Computed values

Task: estimate the a mean-field microkinetic model on RPBE//rev-vdW-DF2 (worse than guessing on published processes) result for thermal atomic layer deposition of PtSi from sequential Pt(PF$_{3}$)$_{4}$ and SiH$_{3}$N(CH$_{3}$)$_{2}$ pulses on the silicon-terminated PtSi(011) surface (lattice parameters b < a < c) (doses: 10 Pa for 2 s then 100 Pa for 10 s, with 5 s purges) (remark: this model missed its lab check; growth from the precursor alone may be false; saturation is unsure, as dense layers rebuild the surface; no growth of PtSi; that may be false, as this functional puts deposition too far uphill).
Answer: net number of Pt atoms deposited per unit area per cycle at 400 °C 0.00 atoms/nm² and net number of Si atoms deposited per unit area per cycle at 400 °C 0.00 atoms/nm²